## Zr4NiGe (I422), Sb substituting for Ge, 1 in 4
TM results
remark: doubtful: it includes the strain energy of another functional's geometry
substitution energy: 0.37 eV

## RuAsO4 (I41md), neutral Ru vacancy, 24-atom cell
vdW-DF3-opt1 results
density of states within about 0.4 eV of the Fermi level: 0.381 states/eV per atom